Simulation summary

Pd2OCl2 (I4_1/amd), neutral missing Pd atom, 30-atom host supercell | r2SCAN | largest host-atom relaxation distance 0.306 Å
Tl2PbHfSe4 (C2/c), neutral missing Pb atom, 32-atom cell, μ_i = μ_i(pure element) | r2SCAN | defect formation enthalpy ΔH_f 2.67 eV
HfGeO4 (I4_1/amd), neutral H in an interstitial position, 36-atom host supercell | DD-RSH-CAM | theoretical maximum gap around the Fermi energy 3.783 eV | theoretical E_gap (HOMO-LUMO) 2.998 eV | net spin magnetic moment per cell 1 μ_B | largest on-site spin moment 0.307 μ_B
Co2AlSi2 (P-3m1), Pt atom occupying a Co lattice site, 1-in-12 replacement | HSEsol | electronic DOS in a window of about ±0.4 eV centered on the Fermi energy 0.198 states/eV per atom
wolframite-type FeMoO4 (P2/c) | r2SCAN | electronic DOS in a window of about ±0.4 eV centered on the Fermi energy 0.423 states/eV per atom | near-E_F spin polarization -99.61 % | largest on-site spin moment 3.812 μ_B
Rb6Ag3Cr3Se2Cl16 (P1), middle pair | r2SCAN | largest on-site spin moment 2.901 μ_B
Zn5In2TeSe7 (Cm) | HSE06 | D_calc 5.304 g/cm^3 | average nearest-neighbor distance 2.483 Å | lattice parameter a 14.11 Å | lattice constant b 8.189 Å | c-axis length 8.156 Å | ∠(a, c) of the conventional cell 124.7 degrees
ZrMnIn3 (P2/m) | r2SCAN (remark: not the ground state) | D_calc 7.690 g/cm^3 | average nearest-neighbor distance 2.997 Å | lattice parameter a 6.957 Å | lattice constant b 4.350 Å | c-axis length 7.008 Å | ∠(a, c) of the conventional cell 92.23 degrees
orthorhombic PdSi (110), d_slab = 4.4 Å | r2SCAN | WF 4.81 eV
Fr4RbBr5 (Immm) | HSE06 | theoretical E_g 4.98 eV
FeCuSb2Te2 (Pmc2_1) | PBEsol (remark: not the ground state) | volume 27.6 Å3/atom
GdBi (Fm-3m) | r2SCAN | electronic DOS in a window of about ±0.2 eV centered on the Fermi energy 0.097 states/eV per atom | largest on-site spin moment 6.794 μ_B
VAu6Cu (Pmmm) | HSE06 | electronic DOS in a window of about ±0.4 eV centered on the Fermi energy 0.331 states/eV per atom | largest on-site spin moment 2.646 μ_B
Sr2SbBr (I4_1/amd) | PBEsol | ΔH_f -1.55 eV atom⁻¹
Ca3Mg4 (P6_3/m) | r2SCAN | electronic DOS in a window of about ±0.4 eV centered on the Fermi energy 0.731 states/eV per atom
Pb5SSe2Te2 (I4mm), (110) surface, 8.8 Å film | PBEsol | specific surface energy 0.28 J/m2